DFT (PBEsol) predicts that a neutral N vacancy (site 1 of 4) in ScIn7N8 (space group C2/m) (32-atom cell) has a computed E_LUMO − E_HOMO of 0.000 eV.
HSE06 hybrid DFT predicts that the point defect V_Mn⁰ (site 2 of 2) in Rb2Mn3Se4 (space group Ibam) (36-atom cell, chemical potentials of the pure elements) (remark: not the ground state; doubtful: it includes the strain energy of another functional's geometry) has a ΔEf of 3.59 eV.
HSE06 hybrid DFT gives Am4AsP3 (space group Pm-3m) a N(E) within ~0.4 eV of EF of 0.874 states/eV per atom, a spin polarization P close to the Fermi level of 89.54 % and a maximum atom-resolved spin moment of 5.989 Bohr magnetons.
HSE06 hybrid DFT predicts that Zr2Co (space group I4/mcm) has a N(E) within ~0.4 eV of EF of 0.712 states/eV per atom, an elastic modulus C11 of 168.3 GPa, an elastic modulus C12 of 171.4 GPa, an elastic modulus C13 of 65.61 GPa, an elastic modulus C33 of 216.6 GPa and an elastic modulus C44 of 33.57 GPa.
r2SCAN meta-GGA gives xenotime-type HoAsO4 a maximum atom-resolved spin moment of 3.890 Bohr magnetons.
HSE06 hybrid DFT predicts that the point defect Te_i⁰ in CaIn2SnTe4 (space group P2/m) (calculated in a cell of 32 atoms) has a N(E) within ~0.4 eV of EF of 0.324 states/eV per atom.
HSE06 hybrid DFT predicts that Ti2MnRh2AuAlGa (space group I2_12_12_1) has a computed VBM–CBM gap of 0.00 eV.
r2SCAN+rVV10 predicts that Y6SbTe3S2 (space group C2/m) has a heat of formation of -1.81 eV per atom.
DFT (PBEsol) gives Ti2NbSn (space group Cmcm) a volume per atom of 17.5 Å3/atom.
r2SCAN meta-GGA gives Se substituting for S in Y3InS (space group Cmcm) (1 in 6) a N(E) within ~0.4 eV of EF of 0.708 states/eV per atom.
r2SCAN+rVV10 gives the point defect Ti_Hf in Hf2Ta3Nb3C8 (space group C2/m) (1 out of 4) (remark: doubtful: it includes the strain energy of another functional's geometry) an energy of substitution of 0.11 eV.
r2SCAN+D3(BJ)-ATM gives the point defect Bi_Te (site 2 of 2) in CaIn2Te4 (space group Cccm) (1 out of 16) (remark: doubtful: it includes the strain energy of another functional's geometry) an energy of substitution of 1.68 eV.
HSE06 hybrid DFT predicts that S substituting for O in Rb2In2As2O (space group C2/m) (1 in 4) has a computed widest gap in the density of states around EF of 1.518 eV and a computed E_LUMO − E_HOMO of 1.518 eV.
PET-MAD-S 1.6 (machine-learned potential) predicts that the point defect Sc_Hf⁰ (next to 12 Al, 3 Hf and 1 Sc) in ScHf3Al8 (space group P3m1) (36-atom cell, chemical potentials of the pure elements) has a ΔEf of 0.06 eV.
HSE06 hybrid DFT gives the point defect V_Cd⁰ (site 2 of 2) in CdZnS2 (space group Pmm2) (calculated in a cell of 24 atoms) (remark: doubtful: the moment doesn't fit the electron count, so bands are partly filled on this k-mesh) a computed widest gap in the density of states around EF of 1.817 eV, a computed E_LUMO − E_HOMO of 0.000 eV, a total spin moment ms of the cell of 1.5 Bohr magnetons and a maximum atom-resolved spin moment of 0.416 Bohr magnetons.
mBEEF gives a TiRh6Al5(010) slab (space group Cmmm) (12.6 Å thick film) a N(E) within ~0.2 eV of EF of 0.381 states/eV per atom.